Computed values

surface formed by adsorbing H atoms on bare amorphous InGaZnO4 at an areal density of 6.9 nm⁻², in-plane supercell area: 1.16 nm2 by r2SCAN+rVV10 (remark: a rebuilt layer, which a real surface needn't reach; from a provisional projection; one patch of a glass that a learned potential made) -> mean ICOHP of the intact back bonds to Ga, In, Zn before the modification (surface O bonded to 1 H of the added atoms) -4.40 eV, mean ICOHP of the intact back bonds to Ga, In, Zn after the modification (surface O bonded to 1 H of the added atoms) -4.05 eV